1. D8m W₅Si₃: DFT (r2SCAN) energy of formation -0.16 eV/atom; vs measured: formation enthalpy -195 kJ/mol (tetragonal, 298 K)
2. LaCo4Ge6 (I-42m): DFT (r2SCAN) bulk modulus 137 GPa
3. CuSi₂N₃(010) surface (Imm2): DFT (r2SCAN) surface energy 1.99 J/m2
4. TiMnSi (Pnma): DFT (r2SCAN) calculated band gap 0.00 eV
5. YAg₃PdO₄ (R3): r²SCAN+rVV10 volume 15.4 Å³/atom
6. Ni2SiO5 (C2/m): r²SCAN+U (remark: the magnetic order is undecided) largest atomic moment 1.68 μB, magnetisation 0.14 T, lead of parallel spins over the best other order -16 meV per magnetic atom
7. Ag₂Fe₂ZrO₅ (P1): r²SCAN+U net moment 0.03 μB/atom
8. InAlSe₂S (Cc): r²SCAN+rVV10 volume 25.8 Å³/atom